[PBEsol] α-cristobalite SiO2(101) with 4.9 single silanols per nm², band of the O-H stretch of weakly hydrogen-bonded OH bonded to Si (the higher in wavenumber of 2 such; 2 modes per cell) at the reacting site after the step O-SiMe3* + AlCl3 → O-AlCl2* + SiMe3Cl (earlier: SiMe3(NMe2) binds at O-H and loses NMe2 as HNMe2), 1.6 nm² cell (remark: the product may have lower forms): ⟨d⟩ of the stretching bonds = 0.981 Å